First-principles data

Within HSE06-D3(BJ)//r2SCAN+rVV10, the reaction O-WF3(OH)2* + H2O → O-WF2(OH)3* + HF (co-reactant's ligand exchange; following O-H* + WF6 → O-WF5* + HF and then O-WF5* + H2O → O-WF4(OH)* + HF and then O-WF4(OH)* + H2O → O-WF3(OH)2* + HF; the grafted W is bonded to one O of the surface) on α-cristobalite SiO2(101) surface with 4.9 single silanol groups/nm² (simulation box cross-sectional area: 1.63 nm2) is found to have a calculated pre-reaction bandgap of the thin slab with surface states included of 5.52 eV, a top of the slab's occupied states referenced to vacuum before the step of -9.49 eV, a slab ε_LUMO referenced to the vacuum level (before reaction) of -3.97 eV, a calculated E_gap (thin slab, incl. surface states, TS) of 4.97 eV, a calculated final-state band gap Eg of the thin slab (with surface states, without any gas-phase product) of 5.19 eV and a vacuum-aligned highest occupied eigenvalue of the slab in the final state without any gas-phase product of -8.94 eV.

O interstitial in amorphous In-Ga-Zn-O (In:Ga:Zn = 2:3:1) (averaged over sites) was studied in r2SCAN meta-GGA (remark: a learned potential made the glass; not checked against measurements; it may sooner change its charge at some sites; a lower hop is often missed), where its lowest single-hop barrier (charge -2, the spare oxide ion moves on) equals 0.85 eV.

The removal of one surface atom as CH4(g) on 4H-SiC(000-1) surface with every top C atom bearing one H, once 12.2 H/nm² have been adsorbed (periodic surface cell, 0.98 nm² in area) was studied in rev-vdW-DF2//r2SCAN+rVV10 (remark: not checked against measurements; a rebuilt layer, which a real surface needn't reach; an upper bound; on the hexagonally stacked one of this polytype's two terraces), where its removal energy of the most easily removed site found, with surface species providing any ligands equals 3.39 eV.

A Zn atom (bonded to 4 O; 2.55 Å from the defect) at an O vacancy with one H 2.2 Å away (charge -1; as H on metal; the missing O was bonded to 1 In, 1 Ga and 1 Zn; the metals nearest to the vacant site are In at 1.6 Å, Ga at 1.7 Å, Zn at 2.5 Å, Zn at 2.7 Å and Ga at 3.7 Å) in amorphous InGaZnO4 was studied in LAK on r2SCAN geometries (remark: such values missed their lab check; a learned potential made the glass; metals trap two of the electrons, and in HSE06 such forms are almost never as stable as charge +1), where its electric quadrupole interaction constant C_Q(⁶⁷Zn) equals 35.1 MHz.

the surface reaction HCHO_ads → CH2_ads + O_ads on Ir(111) with 7.8 × 10¹⁴ cm⁻² of preadsorbed Cl (slab area 1.03 × 10⁻¹⁴ cm² per cell) was studied in harmonic transition-state theory on optB88-vdW//rev-vdW-DF2 (remark: the same calculation in rev-vdW-DF2 missed its lab check on clean surfaces' barriers; the layer rearranges into a higher form than its reference, and a lower one may exist; the barrier may be too high, as the path starts above the reactants' lowest state; the search may have missed a lower arrangement of the layer; a lower path, on which other bonds change too, may exist), where its log10(k_rev/s⁻¹) at 300 °C, per site at unit coverages equals 1.2.

The reaction O(surface) + 1/2 S2(g) → S(surface) + 1/2 O2(g) on rearranged form of bare monoclinic ZrO2(001), after replacing 2.8 O per nm² by S (periodic surface cell, 1.07 nm² in area) was studied in HSE06//r2SCAN+rVV10 (remark: not checked against measurements), where its integral reaction energy at this coverage, averaged from zero coverage equals 1.47 eV.

Within ωB97M-V/C-PCM//B3LYP-D4, the aqueous cleavage of the Mo-O bond of MoO2(OH)-OMoO2OH (a cluster model of MoO3) by OH⁻ (4 further explicit waters, etchant at 1 mol/L, hydrolysis) (remark: this method missed its lab check; the metal has fewer neighbors than in many solids, so may react far more easily than its film; the metal may hold too few waters; ωB97M-V's barriers on metals are below measured ones; forms with a further bridge, which can be much lower, were left out) is found to have an overall free-energy barrier ΔG‡ (25 °C, largest climb from the reactants or any earlier minimum) of 22.8 kJ/mol and a per-bond log10 TST rate (rate in s⁻¹) for 1 M etchant at T = 25 °C of 8.8.

Within RPBE at r2SCAN's lattice, a defect pair of a tin substitutional and the lithium interstitial in Si (charge state +1, C_2v symmetry) is found to have a Li–Si separation averaged over 4 neighbours of the defect's lithium atom (64-site supercell, single-k-point sampling) of 2.461 Å.